TlAcCl (R-3m) | r²SCAN+rVV10 | ΔE_hull 48 meV atom⁻¹ | crystal binding energy relative to isolated atoms 4.07 eV/atom | crystallographic density Dx 8.34 g/cm^3 | formation energy per atom including spin-orbit coupling -1.597 eV/atom
C12H8CuN8NiO4 (C2/c, No. 15) | r²SCAN+rVV10 | site-projected magnetic moment of Cu 0.62 μ_B | site-projected magnetic moment of Ni 1.60 μ_B
VMnCuS4 (Imma, No. 74) | r2SCAN | average net Bader charge per Cu atom 0.63 e | average net Bader charge per Mn atom 1.34 e | average net Bader charge per V atom 1.55 e | average net Bader charge per S atom -0.88 e
PdAg2K3Cl9 (P-3m1, No. 164) | r²SCAN+rVV10 | volume per atom 24.9 Å³/atom